Vanadium incorporated on the aluminum sublattice in w-AlN (substitution level 1/36) was studied in evGW0@r2SCAN, where its calculated E_LUMO − E_HOMO equals 3.117 eV.
A neutral Sn-on-Al antisite in Ba3Al2Sn3 (space group P21/m) (32-atom cell) was studied in HSE06, where its calculated E_LUMO − E_HOMO equals 0.000 eV.
Within PBEsol, sulfur incorporated on the iodine sublattice (site 1 of 2) in CuFeBr2I2 (space group P1, No. 1) (substitution level 1/8) is found to have a calculated E_LUMO − E_HOMO of 0.104 eV.
Within LDA, a neutral nitrogen-site vacancy (next to 1 Al and 3 Ga) in Ga4Al3N3P4 (space group Cm, No. 8) (supercell size: 42 atoms) is found to have a calculated E_LUMO − E_HOMO of 0.000 eV.
Within r2SCAN, Pb substituting for Bi (6-fold site) in pilsenite (Bi4Te3) (space group R-3m) (1 in 16) is found to have a calculated E_LUMO − E_HOMO of 0.000 eV.
A neutral oxygen-site vacancy (site 5 of 8) in Mg5Zn3O8 (space group Pm, No. 6) (supercell size: 32 atoms) was studied in mTASK, where its calculated E_LUMO − E_HOMO equals 1.935 eV.
Aluminum incorporated on the zinc sublattice in Sr2ZnO2I2 (space group C2/m, No. 12) (substitution level 1/6) was studied in DD-r2SCANH, where its calculated E_LUMO − E_HOMO equals 2.629 eV, its cell spin magnetic moment equals 1 Bohr magnetons and its largest single-site spin moment (m_max) equals 0.153 Bohr magnetons.
A neutral phosphorus-site vacancy (site 5 of 5) in In2Ga6P7As (space group Cm, No. 8) (supercell size: 32 atoms) was studied in r2SCAN, where its calculated E_LUMO − E_HOMO equals 0.000 eV and its calculated largest energy gap near the Fermi level equals 0.215 eV.
Zinc incorporated on the gallium sublattice (site 2 of 2) in In4Ga3Sb7 (space group I-4m2, No. 119) (substitution level 1/6) was studied in LDA, where its calculated E_LUMO − E_HOMO equals 0.000 eV.
Within LDA, lithium incorporated on the palladium sublattice in L12 Pd3Sn (substitution level 1/24) is found to have a calculated E_LUMO − E_HOMO of 0.000 eV.
Within HSE06, the neutral mercury self-interstitial in CdHg4S2Se3 (space group Imm2, No. 44) (supercell size: 30 atoms) is found to have a calculated E_LUMO − E_HOMO of 0.000 eV.
In8P3As2Sb3 (space group Cm, No. 8) was studied in HSE06, where its calculated E_LUMO − E_HOMO equals 0.023 eV.